Calculated properties

| crystal | space group | theory | magnetization M [μB per atom] |
|---|---|---|---|
| ordered Sr$_{0.5}$Ca$_{0.5}$TiO$_{3}$ | Cmcm | r²SCAN | 0.00 |
| Ag$_{2}$CoGe$_{2}$Te$_{5}$ | P$\bar{3}$ | r²SCAN+rVV10 | 0.00 |
| La$_{2}$PtO$_{5}$ | P2$_{1}$/c | r²SCAN+rVV10 | 0.00 |
| YNiGaS4 | P4122 | r²SCAN+rVV10 | 0.00 |